* MgO in Fm-3m, Li on Mg's site next to a vacancy of Mg, charge -1, spin 1, about C2v symmetry, nucleus: O with 4 Mg at 2.10 to 2.20 Å and 1 Li at 2.22 Å, with the most spin, mean of 2 alike: HSE06 principal ¹⁷O hyperfine value (smallest in size) 36.6 MHz, principal ¹⁷O hyperfine value (middle in size) 37.6 MHz, principal ¹⁷O hyperfine value (largest in size) -144 MHz, core-polarization part of the isotropic ¹⁷O hyperfine coupling 50.7 MHz
* α-quartz SiO₂, substitutional Os impurity at the Si site (Os_{Si}), charge +2, spin 1, about C2 symmetry, nucleus: O with 2 Si at 1.59 to 1.64 Å, 3.52 Å from the atom with the most spin, mean of 2 alike: HSE06 (remark: the ground state is unsure) principal ¹⁷O hyperfine value (smallest in size) -0.16 MHz, principal ¹⁷O hyperfine value (middle in size) -0.26 MHz, principal ¹⁷O hyperfine value (largest in size) -1.61 MHz, core-polarization part of the isotropic ¹⁷O hyperfine coupling 0.24 MHz
* corundum (Al₂O₃), N–Zn complex (N_{O}–Zn_{Al}), charge -1, spin 1/2, about C1 symmetry, nucleus: O with 3 Al at 1.81 to 1.91 Å and 1 Zn at 2.19 Å, 2.67 Å from the atom with the most spin: HSE06 principal ¹⁷O hyperfine value (smallest in size) -6.30 MHz, principal ¹⁷O hyperfine value (middle in size) -6.46 MHz, principal ¹⁷O hyperfine value (largest in size) -18.4 MHz, core-polarization part of the isotropic ¹⁷O hyperfine coupling 2.90 MHz
* monoclinic ZrO2 in P21/c, Mn on Zr's site, charge -1, spin 2, about C1 symmetry, nucleus: O with 3 Zr at 2.07 to 2.13 Å, 2.78 Å from the atom with the most spin: HSE06 principal ¹⁷O hyperfine value (smallest in size) -0.89 MHz, principal ¹⁷O hyperfine value (middle in size) -0.93 MHz, principal ¹⁷O hyperfine value (largest in size) -3.58 MHz, core-polarization part of the isotropic ¹⁷O hyperfine coupling 0.35 MHz
* ZrSiO4 in I41/amd, vacancy of O next to interstitial H, charge 0, spin 1/2, about Cs symmetry, nucleus: O with 1 Si at 1.62 Å and 2 Zr at 2.12 to 2.25 Å, 4.42 Å from the atom with the most spin, mean of 2 alike: HSE06 (remark: this charge is never the stable one) principal ¹⁷O hyperfine value (smallest in size) -13.9 MHz, principal ¹⁷O hyperfine value (middle in size) -14.1 MHz, principal ¹⁷O hyperfine value (largest in size) -19.2 MHz, core-polarization part of the isotropic ¹⁷O hyperfine coupling 0.95 MHz
* zincite (ZnO), Cu–In complex (Cu_{Zn}–In_{Zn}), charge +1, spin 1/2, about C1 symmetry, nucleus: O with 2 Zn at 1.99 Å, 1 In at 2.03 Å and 1 Cu at 2.14 Å, 2.14 Å from the atom with the most spin: HSE06 (remark: rough, as it's sensitive to the k-mesh) principal ¹⁷O hyperfine value (smallest in size) 1.49 MHz, principal ¹⁷O hyperfine value (middle in size) -2.00 MHz, principal ¹⁷O hyperfine value (largest in size) 2.33 MHz, core-polarization part of the isotropic ¹⁷O hyperfine coupling 0.57 MHz
* bixbyite In₂O₃, Ga–Ga complex (Ga_{In}–Ga_{In}), charge +1, spin 1/2, on the In site with 6 O at a mean 2.18 Å and the In site with 6 O at a mean 2.19 Å, about C1 symmetry, nucleus: O with 1 Ga at 2.08 Å and 2 In at 2.19 to 2.31 Å, with the most spin: HSE06 principal ¹⁷O hyperfine value (smallest in size) 75.1 MHz, principal ¹⁷O hyperfine value (middle in size) 75.9 MHz, principal ¹⁷O hyperfine value (largest in size) -298 MHz, core-polarization part of the isotropic ¹⁷O hyperfine coupling 108 MHz
* HfZrO4 in Pc, Pt on Hf's site, polar orthorhombic phase, Hf and Zr in alternate (001) planes, charge -3, spin 1/2, about C1 symmetry, nucleus: O with 1 Pt at 2.00 Å, 2 Zr at 2.04 to 2.44 Å and 1 Hf at 2.20 Å, 2.0 Å from the atom with the most spin, mean of 2 alike: HSE06 (remark: this charge is never the stable one) principal ¹⁷O hyperfine value (smallest in size) -2.96 MHz, principal ¹⁷O hyperfine value (middle in size) -3.70 MHz, principal ¹⁷O hyperfine value (largest in size) -10.2 MHz, core-polarization part of the isotropic ¹⁷O hyperfine coupling 0.84 MHz
* β-Ga2O3 in C2/m, Li on Ga's site next to Ti on Ga's site, charge 0, spin 1/2, on the Ga site with 4 O at a mean 1.84 Å and the Ga site with 6 O at a mean 2.00 Å, about C1 symmetry, nucleus: O with 2 Ga at 1.89 to 2.01 Å and 1 Li at 1.95 Å, with the most spin: HSE06 principal ¹⁷O hyperfine value (smallest in size) 65.9 MHz, principal ¹⁷O hyperfine value (middle in size) 68.6 MHz, principal ¹⁷O hyperfine value (largest in size) -313 MHz, core-polarization part of the isotropic ¹⁷O hyperfine coupling 108 MHz
* HfSiO4 in I41/amd, vanadium (V, which isn't a vacancy) on Hf's site, charge -1, spin 1, about Cs symmetry, nucleus: O with 1 Si at 1.62 Å, 1 Hf at 2.10 Å and 1 V at 2.28 Å, 2.28 Å from the atom with the most spin: HSE06 principal ¹⁷O hyperfine value (smallest in size) 0.81 MHz, principal ¹⁷O hyperfine value (middle in size) 0.96 MHz, principal ¹⁷O hyperfine value (largest in size) 2.65 MHz, core-polarization part of the isotropic ¹⁷O hyperfine coupling -0.90 MHz
* anatase TiO₂, substitutional Cr impurity at the Ti site (Cr_{Ti}), charge +2, spin 1, about Cs symmetry, nucleus: O with 1 Cr at 2.01 Å and 2 Ti at 2.13 to 2.24 Å, 2.01 Å from the atom with the most spin: HSE06 (remark: a lower, rearranged state exists; the ground state is unsure) principal ¹⁷O hyperfine value (smallest in size) 38.1 MHz, principal ¹⁷O hyperfine value (middle in size) 38.7 MHz, principal ¹⁷O hyperfine value (largest in size) -157 MHz, core-polarization part of the isotropic ¹⁷O hyperfine coupling 55.9 MHz
* InGaZnO₄ in P2/m, no. 10, W–vacancy complex (W_{In}–V_{In}), Ga and Zn ordered in rows, charge -1, spin 1/2, on the In site with 6 O at a mean 2.19 Å and the In site with 6 O at a mean 2.19 Å, about C1 symmetry, nucleus: O with 1 W at 2.03 Å, 1 Zn at 2.03 Å and 2 In at 2.21 to 2.22 Å, 2.03 Å from the atom with the most spin: HSE06 (remark: sensitive to the k-mesh) principal ¹⁷O hyperfine value (smallest in size) -0.72 MHz, principal ¹⁷O hyperfine value (middle in size) -0.98 MHz, principal ¹⁷O hyperfine value (largest in size) -13.6 MHz, core-polarization part of the isotropic ¹⁷O hyperfine coupling 1.27 MHz
* cubic Y₂O₃ in Ia-3, no. 206, F–Ge complex (F_{O}–Ge_{Y}), charge -1, spin 1/2, on the Y site with 6 O at a mean 2.28 Å, about C1 symmetry, nucleus: O with 3 Y at 2.18 to 2.20 Å, 3.18 Å from the atom with the most spin: HSE06 principal ¹⁷O hyperfine value (smallest in size) -8.46 MHz, principal ¹⁷O hyperfine value (middle in size) -8.59 MHz, principal ¹⁷O hyperfine value (largest in size) -16.5 MHz, core-polarization part of the isotropic ¹⁷O hyperfine coupling 2.00 MHz
* HfO2 in Pca21, C on O's site next to Si on Hf's site, charge -1, spin 1/2, on the O site with 4 Hf at a mean 2.18 Å, about C1 symmetry, nucleus: O with 4 Hf at 2.11 to 2.29 Å, 2.75 Å from the atom with the most spin: HSE06 (remark: this charge is never the stable one; the electron may be partly the host's own) principal ¹⁷O hyperfine value (smallest in size) -8.56 MHz, principal ¹⁷O hyperfine value (middle in size) -8.61 MHz, principal ¹⁷O hyperfine value (largest in size) -22.4 MHz, core-polarization part of the isotropic ¹⁷O hyperfine coupling 3.35 MHz
* hexagonal La₂O₃ in P-3m1, no. 164, Ge–Si complex (Ge_{La}–Si_{La}), charge +1, spin 1/2, about C1 symmetry, nucleus: O with 1 Ge at 1.80 Å and 3 La at 2.51 to 2.72 Å, 1.8 Å from the atom with the most spin, mean of 2 alike: HSE06 (remark: this charge is never the stable one) principal ¹⁷O hyperfine value (smallest in size) -23.3 MHz, principal ¹⁷O hyperfine value (middle in size) -23.6 MHz, principal ¹⁷O hyperfine value (largest in size) -73.7 MHz, core-polarization part of the isotropic ¹⁷O hyperfine coupling 13.2 MHz
* rutile SnO2 in P42/mnm, Mn on Sn's site, charge +1, spin 2, about C2v symmetry, nucleus: O with 1 Mn at 2.05 Å and 2 Sn at 2.25 Å, 2.05 Å from the atom with the most spin: HSE06 principal ¹⁷O hyperfine value (smallest in size) 18.1 MHz, principal ¹⁷O hyperfine value (middle in size) 18.8 MHz, principal ¹⁷O hyperfine value (largest in size) -77.5 MHz, core-polarization part of the isotropic ¹⁷O hyperfine coupling 27.2 MHz